Calculated properties

We ran BEEF-vdW on rev-vdW-DF2 geometries on an ordered monolayer of the phosphonic acid C18H39O3P (R-PO(OH)2 → RPO3* + H2, R = octadecyl) on clean Cu(111) (molecules packed at 5.21 per nm², 2 to a cell) (remark: this kind of calculation missed its lab check; such changes were mostly too negative; includes a rearrangement of the surface) and found that its change in work function after coating (Δφ) is -0.36 eV.